First-principles data

Calculations on YAu4Sn2 (space group R-3m) with r²SCAN yield an ε_1 at 633 nm of -14 and an ε_2 at 633 nm of 11.
Calculations on TiNb3Mo4 (space group Pmmm) with r²SCAN yield an ε_1 at 633 nm of -3.5 and an ε_2 at 633 nm of 20.
Calculations on TiNbWIr (space group F-43m) with r²SCAN yield an ε_1 at 633 nm of -10 and an ε_2 at 633 nm of 46.
Calculations on FeNi4Pt (space group Cmmm) with r²SCAN yield an ε_1 at 633 nm of -11 and an ε_2 at 633 nm of 29.